Within LAK on r2SCAN geometries, an H atom (neighbours Ga at 1.60 Å (which has 3 O), Zn at 1.91 Å (3 O); nearest O at 2.66 and 2.72 Å) at an O vacancy holding one H (charge +1; as H on metal; the missing O was bonded to 2 Ga and 2 Zn; nearest metals Ga at 2.2 Å, Zn at 2.4 Å, Ga at 2.4 Å, Zn at 2.6 Å and Ga at 3.5 Å) in amorphous Ga-Zn oxide (Ga:Zn = 2:1) (remark: such values missed their lab check, which had only other elements; a learned potential made the glass) is found to have a ²H QCC (C_Q) of 0.072 MHz and an EFG asymmetry parameter η of 0.26.

the gas-phase formation of MoH4 and HCl from MoH3Cl and H2 by protonolysis was studied in ωB97X-D3(BJ), where its ΔS_rxn at 298 K and 1 bar equals 7.5 J/(mol K) and its zero-point vibrational energy contribution to the heat of reaction equals 3.6 kJ/mol.

diamond-cubic Ge (Fd-3m) with 3.12% of its atoms replaced by O (1.4×10²¹ cm⁻³) (periodic array of neutral dopants, at the undoped r2SCAN lattice, site symmetry mm2, no spin-orbit coupling, conduction band edge taken at L) was studied in HSE06 on r2SCAN geometries (remark: not checked against measurements; the host is distorted throughout the cell; another form is close in energy, and other methods may prefer it; its carriers are neither clearly free nor bound), where its Γ-valley energy relative to the conduction band minimum in the undoped host equals -0.047 eV, its doping-induced shift of the Γ valley relative to the conduction band edge equals -0.048 eV, its energy above the CBM of the electron valley 0.81 of the way from the zone center to X, without doping equals 0.323 eV and its shift in CB valley position relative to EC after doping, at 0.81 of the distance from the zone center to X equals -0.211 eV.

Nb_Si in 4H-SiC (4H polytype, charge -1, spin 1, on the quasi-cubic site of Si, about C3v symmetry, nucleus: Si with 4 C at 1.88 to 1.90 Å, 4.52 Å from the atom with the most spin, mean of 3 alike) was studied in r2SCAN on HSE06 geometries, where its integrated spin magnetization in the atom's Voronoi volume equals 0.002 electrons.

Within RPBE + transition-state theory with a kT/h prefactor, the (Ge)(O)(Si)Si dangling-bond center, with the DB on the central Si, near the SiO2/Si0.5Ge0.5(001) interface (Si0.5Ge0.5 coherently strained to Si) (0.7 Å into the Si0.5Ge0.5 from interface 2, total charge 0, reaction: Si-H + H′2 → Si-H′ + HH′) (remark: one path at one site in one model; the reactants have a lower arrangement; the same calculation in HSE06 missed its lab check) is found to have a base-10 logarithm of the zero-point-corrected forward rate in s⁻¹ at 125 °C of -5.0 and a base-10 logarithm of the zero-point-corrected forward rate in s⁻¹ at 400 °C of 2.5.

Within r2SCAN on HSE06 geometries, Rh_Si in beta-Si3N4 (space group P6_3/m, no. 176) (charge -2, spin 3/2, about Cs symmetry, nucleus: Rh with 4 N at 2.00 to 2.07 Å, part of the defect and with the most spin) (remark: transition-metal guests' couplings missed their lab check; the orbital term is left out, and may be large) is found to have a ¹⁰³Rh isotropic hyperfine parameter a of 46.9 MHz and an anisotropic ¹⁰³Rh hyperfine constant b (A∥ = a + 2b) of -3.98 MHz.

A Cl atom (bonded to 3 Ti of the surface) of reacted SiMe3Cl (split into C3H7Si (on Ti), 2 × H (on Ti) and Cl (on Ti)) on pristine titanium (0001) substrate (surface coverage 0.84 nm⁻²) was studied in PBEsol ΔSCF on r2SCAN+rVV10 geometries (remark: not checked against measurements; other products may be lower), where its core-level Cl 2p3/2 binding-energy shift (relative to Cl bonded to Si in gaseous SiMe3Cl, after adding the adsorbate-free surface's work function) equals -1.23 eV.

Si2Cl6 adsorbed on Si-terminated CoSi2(111) precovered with 5.4 CH2CHCH2 per nm² (1.12 nm² cell) was studied in optB88-vdW//rev-vdW-DF2 (remark: the same calculation in rev-vdW-DF2 missed its lab check on clean surfaces; the surface itself rearranges), where its binding energy to the surface (negative if bound) equals -0.84 eV and its E_ads − E_ads(clean surface), positive if weaker equals -0.19 eV.

the reaction CH3CC* → CH2CC* + H* on Al-terminated Ni2Al3(10-11) was studied in r2SCAN+rVV10//rev-vdW-DF2 (remark: the same calculation in rev-vdW-DF2 missed its lab check), where its forward activation barrier from the adsorbed reactant equals 1.24 eV.

a regular Ge-O bond near the GeO2/Ge(001) interface (1.4 Å into the amorphous GeO2 from interface 1, total charge 0, reaction: Ge-O + H2 → Ge-H + H-O) was studied in DFT-r2SCAN (remark: one path at one site in one model; may include a change elsewhere in the stack; only H's modes are counted; not checked against measurements), where its ΔE_ZPE‡ (forward, H) equals 0.013 eV, its ZPE correction to the forward barrier (D) equals 0.009 eV, its ΔZPE‡_rev (H) equals -0.159 eV, its change in reverse barrier height due to zero-point energy, D case equals -0.113 eV, its zero-point energy correction to the reaction energy, with hydrogen equals 0.172 eV and its ZPE(final state) − ZPE(initial state), D isotope equals 0.122 eV.

Within HSE06 ΔSCF on r2SCAN+rVV10 geometries, a surface O atom (bonded to Zn, and to Sn of the adsorbate; 0.6 Å above the adsorbate-free surface's top heavy atom) beside the adsorbed product of the step O-H* + SnI4 → O-SnI3* + HI on hydroxylated wurtzite ZnO(0001), with 5.6 bridging OH per nm² (coverage 0.92 per nm²) (remark: its lab check passed, but had no case like this; the slab has an unscreened polarization field; the slab's own field lowers the top's lines by roughly 0.2 eV against the substrate's; the product may have lower forms) is found to have an EB(O 1s) (adsorbate-free surface E_vac = 0, calibrated to one experimental line) of 532.68 eV and an O 1s relative binding energy (substrate line set to zero) of -0.44 eV.

the reaction Ir(EtCp)(chd)* + O* → Ir(chd)* + cyclo[C(CH2CH3)(O)CHCHCHCH]* on Ir(211) (chd: 1,3-cyclohexadiene) was studied in RPBE//rev-vdW-DF2 (remark: an adsorbate's ring lies on the surface, and has nearly left its metal; a much lower path may exist; only an estimate, as no saddle converged), where its activation energy Ea (reference: reactants adsorbed separately) equals 3.57 eV.